Simulation summary

Formula; Space group; Theory; Density of electronic states at εF [per eV per atom]
NbCo6Ga5; Cmmm; r2SCAN; 0.33
LaIrZn; #62; r2SCAN; 0.50
Pt5Zn4In; #123; r2SCAN; 0.21
Ho2OsB6; #55; r2SCAN; 0.068
ScPdPtCu; I-4m2; r2SCAN; 0.28
Sc6Rh5Sn; #71; r2SCAN; 0.40
EuMn2GeN; Cmcm; r2SCAN; 0.57
UIrGa; P-62m; r2SCAN; 0.53
TbIrGe2; #71; r2SCAN; 0.29
Sr3Pt2Sn7; Cmmm; r2SCAN; 0.48
Nd3Bi7; #71; r2SCAN+rVV10; 0.53
Mn3Co4As; I4/mmm; r2SCAN; 0.39